N3 Nb1 Ta2 (P-62m, No. 189) by PBEsol => density of states within about 0.2 eV of the Fermi level 0.126 states/eV per atom
Ge1 O8 Si2 Ti1 (P-1, No. 2), at 8 gigapascals by GLLB-SC (remark: doubtful) => electron effective mass 2.18 electron masses
cubic CsPbBr3 (Pm-3m) by GW (G0W0 from PBE) => calculated band gap 2.5 eV
ordered Ga<sub>0.5</sub>Al<sub>0.5</sub> (R-3m, No. 166) by PBEsol => volume 17 Å³ per atom
La2NiZnSb4 (P-4m2) by PBE => density of states within about 0.2 eV of the Fermi level 0.340 states/eV per atom
SnReS2Se2 (P3m1) by MACE-MPA-0 (machine-learned potential) (remark: doubtful: it includes the strain energy of another functional's geometry) => formation energy -0.1 eV per atom
Ge2 Hf1 Ta2 V1 (Amm2, No. 38), at 6 gigapascals by LAK => density of states within about 0.2 eV of the Fermi level 0.611 states/eV per atom
Cu2 In1 O4 Sc1 (P-3m1, No. 164) by WC => elastic constant C33 357.2 GPa, elastic constant C44 11.94 GPa, Poisson's ratio (Hill average) 0.384, longitudinal speed of sound in a polycrystal 5.799 km/s, transverse speed of sound in a polycrystal 2.517 km/s, elastic Debye temperature 358.0 K
Sn4S2SeTe (Cmmm) by AM05 => volume 26 Å³ per atom
ordered Ga<sub>0.125</sub>Al<sub>0.875</sub> (R-3m, No. 166) by r2SCAN => density of states at the Fermi level 0.382 states/eV per atom
GeGaSbTe4, sheet by RPBE+SOC (remark: doubtful) => ionization energy 4.8 eV
Ge2 Si1 Sn3 (P3m1, No. 156) by PBEsol (remark: doubtful: it includes the strain energy of another functional's geometry) => formation energy 0.1 eV per atom
HfNbN2 (I41/amd) by MS2 => density of states within about 0.2 eV of the Fermi level 0.444 states/eV per atom
Co2 Ni1 Ru1 Si8 (Cm, No. 8) by PBEsol => formation energy -0.5 eV per atom
CsRbBi2F8 (P2/m), +1% biaxial strain in the (010) plane by PBEsol => energy relative to the unstrained cell 0.842 meV/atom, mean in-plane stress, positive in tension 0.700 GPa
B4 MgO, (11-20)-plane biaxial strain: +3% by LDA => hole mass (harmonic mean over directions) 1.011 m_e